First-principles data

| crystal | space group | theory | result |
|---|---|---|---|
| tetragonal titanium niobium gold nitride (TiNb2AuN) | #123 | r2SCAN | average interband dielectric loss factor ε″ over the 800–2500 nm band 43 |
| orthorhombic Na2CdSi2O6 | #31 | r2SCAN | ΔHf -2.47 eV per atom |
| monoclinic Ba6IrAu3 intermetallic | #14 | r2SCAN | electron occupation of the 5p subshell per barium atom 6.0; DOS-weighted average of E − EF over occupied Ba 5p states -14.14 eV; electron occupation of the 5d subshell per iridium atom 8.9; DOS-weighted average of E − EF over occupied Ir 5d states -1.92 eV; electron occupation of the 5d subshell per gold atom 9.9; DOS-weighted average of E − EF over occupied Au 5d states -4.51 eV |
| monoclinic C18H16Ge | #15 | r2SCAN+rVV10 | effective mass of holes at an angle of 24° to [101] 3.1 m_e; effective mass of holes in the b direction 14 m_e; mh* along [10−1] 35 m_e |
| monoclinic zirconium titanium iridium arsenide (ZrTiIr2As2) | #6 | r2SCAN | distance between the nearest titanium and iridium atoms 2.52 Å; distance between the nearest iridium and arsenic atoms 2.53 Å; distance between the nearest zirconium and iridium atoms 2.62 Å |
| orthorhombic Au4ZnIn intermetallic | #74 | r2SCAN | Au 5d projected DOS at the Fermi level (states/eV per Au atom) 0.077; Zn 3d projected DOS at the Fermi level (states/eV per Zn atom) 0.006; In 5s projected DOS at the Fermi level (states/eV per In atom) 0.12; In 5p projected DOS at the Fermi level (states/eV per In atom) 0.34 |
| α-molybdenum diboride | - | r2SCAN | average volume of molybdenum atoms by Bader partitioning 11.7 Å³; average volume of boron atoms by Bader partitioning 7.3 Å³ |
| monoclinic rhodium tin silicide (Rh4Sn3Si) | #6 | r2SCAN | Rh 4d projected DOS at the Fermi level (states/eV per Rh atom) 0.38; Sn 5s projected DOS at the Fermi level (states/eV per Sn atom) 0.054; Sn 5p projected DOS at the Fermi level (states/eV per Sn atom) 0.30; Si 3p projected DOS at the Fermi level (states/eV per Si atom) 0.26 |
| BiSnTe2 | Cmcm | r2SCAN+rVV10 | V/N 31.8 Å3/atom |
| Ba2NpTiO6 | Fm-3m | r2SCAN | net magnetization 0.00 μB per atom |
| tetragonal Ti5PdIn4 intermetallic | #123 | r2SCAN | EFG tensor eigenvalue Vzz for Pd -5.54 ×10²¹ V/m²; asymmetry parameter η of the Pd EFG tensor 0.00; magnitude of e²qQ/h at the Pd site 88.4 MHz; maximum palladium nuclear quadrupole resonance (NQR) frequency 26.5 MHz |
| monoclinic Mn3Fe(PO4)4 | #8 | HSE06 | theoretical VBM–CBM gap 2.92 eV |
| orthorhombic La2Pd3Ga intermetallic | #69 | r2SCAN | DOS at EF 0.62 per eV per atom |
| BaBi4Cu3O12 | Im-3 | r2SCAN | Fermi-level DOS including spin-orbit effects 0.08 per eV per atom |
| BaNiAuP | P4/nmm | r2SCAN | volume-normalized absorption cross section of a small nanosphere in water (400–700 nm) 26 μm²/μm³; volume-normalized absorption cross section of a small nanosphere in water (700–1350 nm) 7.0 μm²/μm³ |
| monoclinic TaPd4Pt intermetallic | #12 | r2SCAN | Ta 5d projected DOS at the Fermi level (states/eV per Ta atom) 1.13; Pd 4d projected DOS at the Fermi level (states/eV per Pd atom) 0.40; Pt 5d projected DOS at the Fermi level (states/eV per Pt atom) 0.68 |